{"formula": "low-density non-crystalline InGaZnO₄ (mass density 4.75 g/cm³)", "case": "O atom (bonded to 2 Ga and 1 Zn; 2.89 Å from the defect) at an O vacancy holding one H (charge +1; as H on metal; the missing O was bonded to 2 In and 1 Ga; nearest metals Ga at 1.7 Å, In at 2.1 Å, Zn at 3.3 Å, In at 3.4 Å and In at 3.6 Å)", "xc": "HSE06 on r²SCAN geometries", "remark": "such values missed their lab check; a learned potential made the glass; includes a lasting rearrangement of the glass", "C_Q(¹⁷O) [MHz]": 4.47}